Computed values

According to r²SCAN+rVV10, an F atom (bonded to Ta; F-Ta 1.84 Å) of intact adsorbed TaF5 on a-SiO₂ with OH coverage of 4.1 nm⁻² (surface concentration Γ = 0.69 nm⁻²) (remark: one small patch, and a learned potential made the glass; the surface is metastable, as it has a lower form) has a vertical position with respect to the top non-H surface atom prior to adsorption of 3.7 Å.